Calculated properties

ZnGa₄As₄S (space group R3m, rhombohedral) / r2SCAN / theoretical density 5.06 g/cc / energy relative to competing phases 22 meV atom⁻¹ / atomization energy per atom 3.26 eV atom⁻¹
Mg₂ScO₃ (space group Immm, orthorhombic) / r2SCAN / theoretical density 3.89 g/cc / energy relative to competing phases 222 meV atom⁻¹ / atomization energy per atom 5.53 eV atom⁻¹ / electronic DOS g(EF) 0.18 per eV per atom
LiOsF6 (space group R-3) / r2SCAN / theoretical density 5.16 g/cc / energy relative to competing phases -122 meV atom⁻¹ / atomization energy per atom 4.24 eV atom⁻¹
CaRhP (space group Pnma, orthorhombic) / r²SCAN+rVV10 / theoretical density 5.60 g/cc / energy relative to competing phases 83 meV atom⁻¹ / atomization energy per atom 4.92 eV atom⁻¹ / electronic DOS g(EF) 0.44 per eV per atom
Y₅Si₃C (space group P6₃/mcm, hexagonal) / r2SCAN / theoretical density 4.49 g/cc / energy relative to competing phases 48 meV atom⁻¹ / atomization energy per atom 5.41 eV atom⁻¹ / electronic DOS g(EF) 0.70 per eV per atom
Cd3ZnS4 (space group I-42m) / r2SCAN / theoretical density 4.64 g/cc / energy relative to competing phases 8 meV atom⁻¹ / atomization energy per atom 2.90 eV atom⁻¹
CsSmCdSe₃ (space group Cmcm, orthorhombic) / r2SCAN / theoretical density 5.32 g/cc / energy relative to competing phases -11 meV atom⁻¹ [observed: density 5.529 g/cm³ (orthorhombic, 153 K, calculated from X-ray cell)]
Pt₃In₇ (space group Im3̄m, cubic) / PBEsol / theoretical density 10.94 g/cc / energy relative to competing phases -12 meV atom⁻¹ / electronic DOS g(EF) 0.21 per eV per atom
V₈InC₄ (space group C2/m, monoclinic) / r2SCAN / theoretical density 6.32 g/cc / energy relative to competing phases 25 meV atom⁻¹ / atomization energy per atom 5.91 eV atom⁻¹ / electronic DOS g(EF) 0.67 per eV per atom
SrGd₂Se₄ (space group I4̄2d, tetragonal) / r2SCAN / theoretical density 6.68 g/cc / energy relative to competing phases 48 meV atom⁻¹ / atomization energy per atom 5.03 eV atom⁻¹
V4AlSn (space group Cmmm) / r2SCAN / theoretical density 6.32 g/cc / energy relative to competing phases 31 meV atom⁻¹ / atomization energy per atom 4.45 eV atom⁻¹ / electronic DOS g(EF) 0.82 per eV per atom
Ag7Sn (space group P-6m2) / r²SCAN+rVV10 / theoretical density 10.29 g/cc / energy relative to competing phases 1 meV atom⁻¹ / atomization energy per atom 3.21 eV atom⁻¹ / electronic DOS g(EF) 0.25 per eV per atom
Mg₃IrO₆ (space group R3̄, rhombohedral) / r2SCAN / theoretical density 5.54 g/cc / energy relative to competing phases 27 meV atom⁻¹ / atomization energy per atom 5.00 eV atom⁻¹
Ca₂Sn₂Bi (space group Cmmm, orthorhombic), spin-paired calculation / r²SCAN+rVV10 / theoretical density 6.03 g/cc / atomization energy per atom 3.38 eV atom⁻¹ / electronic DOS g(EF) 0.368 per eV per atom
Ag₂BeGeS₄ (space group I4̄, tetragonal) / r²SCAN+rVV10 / theoretical density 4.53 g/cc / energy relative to competing phases -2 meV atom⁻¹ / atomization energy per atom 3.86 eV atom⁻¹
Ta₂VC₃ (space group C2/m, monoclinic) / r2SCAN / theoretical density 11.79 g/cc / energy relative to competing phases 45 meV atom⁻¹ / atomization energy per atom 7.85 eV atom⁻¹ / electronic DOS g(EF) 0.31 per eV per atom
Tb₂SbO₂ (space group I4/mmm, tetragonal) / r2SCAN / theoretical density 7.92 g/cc / energy relative to competing phases -42 meV atom⁻¹ / electronic DOS g(EF) 0.13 per eV per atom
RbCeCuSe₃ (space group Cmcm, orthorhombic) / r²SCAN+rVV10 / theoretical density 5.29 g/cc / energy relative to competing phases -52 meV atom⁻¹ / atomization energy per atom 4.38 eV atom⁻¹
Ac₃Bi₂Te (space group Immm, orthorhombic) / PBEsol / theoretical density 8.88 g/cc / energy relative to competing phases -2 meV atom⁻¹ / electronic DOS g(EF) 0.34 per eV per atom
Ca₄GdBi₃ (space group P6̄c2, hexagonal) / r2SCAN / theoretical density 6.11 g/cc / energy relative to competing phases 43 meV atom⁻¹ / atomization energy per atom 3.37 eV atom⁻¹ / electronic DOS g(EF) 0.24 per eV per atom
Li₂CdGeTe₄ (space group I4̄2m, tetragonal) / r²SCAN+rVV10 / theoretical density 4.82 g/cc / energy relative to competing phases 15 meV atom⁻¹ / atomization energy per atom 2.91 eV atom⁻¹
BaNd₂Mn₂O₇ (space group I4/mmm, tetragonal) / r2SCAN / theoretical density 6.90 g/cc / energy relative to competing phases 5 meV atom⁻¹ / electronic DOS g(EF) 0.08 per eV per atom
MnCoB₂ (space group Pmc2₁, orthorhombic) / r2SCAN / theoretical density 7.01 g/cc / energy relative to competing phases 63 meV atom⁻¹ / atomization energy per atom 5.40 eV atom⁻¹ / electronic DOS g(EF) 0.39 per eV per atom
BeCdSi2Sb4 (space group I-4) / r2SCAN / theoretical density 5.04 g/cc / energy relative to competing phases 79 meV atom⁻¹ / atomization energy per atom 3.00 eV atom⁻¹
Cr2SiO4 (space group Fddd) / r²SCAN+U / theoretical density 4.23 g/cc / energy relative to competing phases 90 meV atom⁻¹
La₂BiN (space group P4/nmm, tetragonal) / r²SCAN+rVV10 / theoretical density 7.56 g/cc / energy relative to competing phases -47 meV atom⁻¹ / atomization energy per atom 5.46 eV atom⁻¹ / electronic DOS g(EF) 0.06 per eV per atom
CrMoF₆ (space group R3̄, rhombohedral) / r²SCAN+U / theoretical density 4.23 g/cc / energy relative to competing phases -6 meV atom⁻¹
Sm₂AlGe₆ (space group C2/m, monoclinic) / r2SCAN / theoretical density 6.79 g/cc / energy relative to competing phases 29 meV atom⁻¹ / electronic DOS g(EF) 0.24 per eV per atom
HfS₂Cl₂ (space group C2/m, monoclinic) / r²SCAN+D4 / theoretical density 4.45 g/cc / energy relative to competing phases 16 meV atom⁻¹
Pb₄SnTeS₄ (space group R3m, rhombohedral) / r2SCAN / theoretical density 7.21 g/cc / energy relative to competing phases 30 meV atom⁻¹ / atomization energy per atom 3.43 eV atom⁻¹
delafossite CoPdO₂ (space group R3̄m, rhombohedral) / r2SCAN / theoretical density 8.01 g/cc / energy relative to competing phases -79 meV atom⁻¹ / atomization energy per atom 4.70 eV atom⁻¹ / electronic DOS g(EF) 0.12 per eV per atom
GaSi₃C₃N (space group Pm, monoclinic) / r2SCAN / theoretical density 4.03 g/cc / energy relative to competing phases 48 meV atom⁻¹ / atomization energy per atom 5.96 eV atom⁻¹